Simulation summary

Formula & Symmetry & Method & Remark & Formation energy [eV/atom] \\
\hline
Ti6CN5 & P2/m, no. 10 & PET-MAD-S 1.6 (machine-learned potential) & - & -1.9 \\
Mg2HfZrO6 & Fm-3m, no. 225 & SevenNet-0 (machine-learned potential) & - & -2.5 \\
Fe2PtPdNi8 & Pm, no. 6 & DFT-LDA & doubtful: it includes the strain energy of another functional's geometry & 0.0 \\
PdAg2Sn & Fm-3m, no. 225 & RPBE & - & -0.1 \\
L10 FeNi & P4/mmm & DFT (PBEsol) & - & -0.1 \\
GaNbSe4 & P2/m, no. 10 & PBE+D3(BJ) & - & -0.5 \\
Hg8S2Se3Te3 & Pm, no. 6 & PET-MAD-S 1.6 (machine-learned potential) & - & -0.2 \\
CdP2 & Pna21 & vdW-DF-C09 & - & -0.1 \\
In6SbAs5 & P3m1, no. 156 & r2SCAN meta-GGA & - & -0.4 \\
Ga2AlNAs2 & Imm2, no. 44 & DFT (PBE) & - & -0.3 \\
KNiFeAs2 & I-4m2, no. 119 & DFT (PBEsol) & doubtful: it includes the strain energy of another functional's geometry & -0.4 \\
Pb4C3Ge & P63mc & DFT (PBEsol) & doubtful: it includes the strain energy of another functional's geometry & 1.3 \\
Ru2N & R-3m, no. 166 & DFT (PBE) & - & 0.5 \\
Ga3YN4 & Cm & DFT (PBEsol) & - & -0.7 \\
Sc3GaAl2N6 & Cm, no. 8 & MACE-MPA-0 (machine-learned potential) & - & -1.4 \\
CoAgMgSb & Pmn2_1, no. 31 & DFT (PBE) & - & 0.0 \\